First-principles data

According to GGA-PBEsol, Li2CdSn (space group F-43m, no. 216) has a frequency of the lowest Γ-point optical mode (negative values denote imaginary frequencies) of 128.3 cm⁻¹.